Computed values

We ran HSEsol+SOC on Pd1 Ta2 (P4/nmm, #129) (+0.75% shear strain between [001] and [100]) and found that its near-Fermi-level density of states (DOS, window half-width ≈ 0.2 eV) is 0.644 states/eV per atom, its E_strained − E_unstrained is 0.303 meV atom⁻¹ and its shear stress is 0.776 GPa.

We ran PBEsol on Ir1 Si2 (P-62m, #189) and found that its near-Fermi-level density of states (DOS, window half-width ≈ 0.2 eV) is 0.545 states/eV per atom.

We ran HSE06 on L12 CrNi3 (remark: doubtful: the cell isn't fully relaxed) and found that its near-Fermi-level density of states (DOS, window half-width ≈ 0.2 eV) is 0.392 states/eV per atom, its spin polarisation in the vicinity of the Fermi level is 75.92 % and its highest spin moment of any atom is 3.610 Bohr magnetons.

When Ag1 Ti3 (Pm-3n, #223) (-3% biaxial strain in the (001) plane) is calculated with LDA, the near-Fermi-level density of states (DOS, window half-width ≈ 0.2 eV) is 1.261 states/eV per atom, the E_strained − E_unstrained is 27.18 meV atom⁻¹ and the mean in-plane stress (negative in compression) is -9.725 GPa.

When SrPdAu4 (P-6m2) is calculated with r2SCAN+SOC, the near-Fermi-level density of states (DOS, window half-width ≈ 0.2 eV) is 0.264 states/eV per atom.

When Al2 Y1 Zn2 (I4/mmm, #139) is calculated with r2SCAN, the near-Fermi-level density of states (DOS, window half-width ≈ 0.2 eV) is 0.259 states/eV per atom, the direction-averaged ω_p is 4.951 eV, the in-plane Drude plasma frequency is 5.355 eV, the intraband plasma energy for polarisation parallel to the c axis is 4.022 eV, the direction-averaged resistivity scaling figure of merit (ρ_0λ) is 17.38 10⁻¹⁶ Ω m² and the basal-plane ρλ is 15.93 10⁻¹⁶ Ω m².

We ran PBEsol on I1 La1 O4 P2 (P4/mmm, #123) and found that its near-Fermi-level density of states (DOS, window half-width ≈ 0.2 eV) is 0.221 states/eV per atom.

When SrMg2In (F-43m) is calculated with LDA (remark: doubtful), the near-Fermi-level density of states (DOS, window half-width ≈ 0.2 eV) is 0.398 states/eV per atom and the mean carrier speed at the Fermi energy is 7.111 10⁵ m/s.

We ran LDA on Al1 Ni2 Ti1 (P63/mmc, #194) and found that its near-Fermi-level density of states (DOS, window half-width ≈ 0.2 eV) is 0.728 states/eV per atom.

We ran LDA on H2 In2 Se1 Te1 (P-6m2, #187) and found that its near-Fermi-level density of states (DOS, window half-width ≈ 0.2 eV) is 0.342 states/eV per atom.

When C1 N1 Ti1 W1 (Amm2, #38) is calculated with HSE06, the near-Fermi-level density of states (DOS, window half-width ≈ 0.2 eV) is 0.133 states/eV per atom, the spin polarisation in the vicinity of the Fermi level is -30.99 % and the highest spin moment of any atom is 0.511 Bohr magnetons.

When Ge3 Mo2 Si1 (C2, #5) is calculated with HSE06, the near-Fermi-level density of states (DOS, window half-width ≈ 0.2 eV) is 0.067 states/eV per atom.